{"compound": "O vacancy near the o-HfO2(100)/a-Al2O3 interface", "system": "0.1 Å into the amorphous Al2O3 from interface 2, at a site bonded to 2 Al + 2 Hf", "method": "HSE06", "remark": "one site in one model; a metastable level; this method missed its lab check; includes rebonding", "ε_vert(+1 → 0) − E_VBM(orthorhombic HfO2) [eV]": 5.61, "Franck-Condon shift in the final state of the +1 → 0 charge transition [eV]": 1.52, "ε_vert(0 → +1) − E_VBM(orthorhombic HfO2) [eV]": 2.28, "Franck-Condon shift in the final state of the 0 → +1 charge transition [eV]": 1.80, "ΔQ = (Σ mi ΔR_i²)^½ between charge states +1 and 0 [amu^½ Å]": 5.8}
{"compound": "O vacancy near the o-HfO2(100)/a-SiO2 interface", "system": "1.8 Å into the orthorhombic HfO2 from interface 2, at a site bonded to 3 Hf", "method": "HSE06", "remark": "one site in one model; not converged with the cell's size; this method missed its lab check; includes rebonding", "ε_vert(+2 → +1) − E_VBM(orthorhombic HfO2) [eV]": 5.70, "Franck-Condon shift in the final state of the +2 → +1 charge transition [eV]": 1.78, "ε_vert(+1 → +2) − E_VBM(orthorhombic HfO2) [eV]": 2.22, "Franck-Condon shift in the final state of the +1 → +2 charge transition [eV]": 1.70, "ΔQ = (Σ mi ΔR_i²)^½ between charge states +2 and +1 [amu^½ Å]": 9.1}